Computed values

When hydrogen interstitial in melt-quenched amorphous InGaZnO4 (3 K/ps) is calculated with HSE06 (relaxed in HSE06) + transition-state theory with r²SCAN prefactors (remark: a learned potential made the glass; the activation energy is too high, to judge by measurements), the standard deviation over samples of E_a for defect diffusion, charge state +1, T from 100 to 400 °C is 0.14 eV.
When interstitial H in amorphous In-Sn-Zn oxide (In:Sn:Zn = 1:1:1) is calculated with DD-PBE0 + transition-state theory with r²SCAN prefactors (remark: a learned potential made the glass; the activation energy is too high, to judge by measurements on In-Ga-Zn oxides), the standard deviation over samples of E_a for defect diffusion, charge state +1, T from 100 to 400 °C is 0.17 eV.